Calculated properties

We ran r2SCAN+D3(BJ) on rhombohedral NbWS4 in R-3m (2 + 2 superlattice) and found that its volumetric mass density is 5.936 g/cc, its nearest-neighbor distance averaged over all atoms is 2.442 Å, its unit-cell edge length a is 3.291 Å, its c-axis lattice parameter is 72.48 Å, its average bond length from Nb to its 6 closest atoms is 2.458 Å and its average bond length from W to its 6 closest atoms is 2.426 Å.
We ran DFT-HSE06 on tetragonal ZnSiAsP in P-4 (2 + 2 superlattice) and found that its volumetric mass density is 4.082 g/cc, its nearest-neighbor distance averaged over all atoms is 2.326 Å, its unit-cell edge length a is 5.510 Å, its c-axis lattice parameter is 10.69 Å, its average bond length from P to its 4 closest atoms is 2.332 Å and its average bond length from As to its 4 closest atoms is 2.396 Å.
We ran DFT-r2SCAN on TiVB2 in Amm2 (1 + 1 superlattice) and found that its volumetric mass density is 5.123 g/cc, its nearest-neighbor distance averaged over all atoms is 2.041 Å, its unit-cell edge length a is 3.001 Å, its lattice constant b is 3.137 Å, its c-axis lattice parameter is 8.294 Å and its average bond length from V to its 7 closest atoms is 2.305 Å.
We ran DFT-r2SCAN on trigonal TiNbIr2SiGe in P3m1 (1 + 1 superlattice) and found that its volumetric mass density is 11.64 g/cc, its nearest-neighbor distance averaged over all atoms is 2.567 Å, its unit-cell edge length a is 4.239 Å, its c-axis lattice parameter is 5.740 Å, its average bond length from Ti to its 14 closest atoms is 2.816 Å and its average bond length from Nb to its 14 closest atoms is 2.870 Å.
We ran DFT-PBEsol on monoclinic U2CuNiP4 in P21/m (2 + 2 superlattice) and found that its volumetric mass density is 9.623 g/cc, its nearest-neighbor distance averaged over all atoms is 2.512 Å, its unit-cell edge length a is 7.397 Å, its lattice constant b is 3.699 Å, its c-axis lattice parameter is 9.110 Å and its β (conventional cell) is 90.04 deg.
When cubic PtMg3 in Pm-3m is calculated with DFT-r2SCAN, the volumetric mass density is 6.337 g/cc, the nearest-neighbor distance averaged over all atoms is 2.917 Å, the unit-cell edge length a is 4.126 Å and the average bond length from Mg to its 12 closest atoms is 2.917 Å.
We ran DFT-r2SCAN on monoclinic ordered InAs0.5P0.5 in Cm and found that its volumetric mass density is 5.144 g/cc, its nearest-neighbor distance averaged over all atoms is 2.582 Å, its unit-cell edge length a is 15.73 Å, its lattice constant b is 4.240 Å, its c-axis lattice parameter is 7.340 Å and its β (conventional cell) is 117.8 deg.
When trigonal SnSeS in P3m1 (2 + 2 superlattice) is calculated with HSE06+D3, the volumetric mass density is 5.067 g/cc, the nearest-neighbor distance averaged over all atoms is 2.614 Å, the unit-cell edge length a is 3.730 Å, the c-axis lattice parameter is 12.50 Å, the average bond length from S to its 3 closest atoms is 2.584 Å and the average bond length from Se to its 3 closest atoms is 2.673 Å.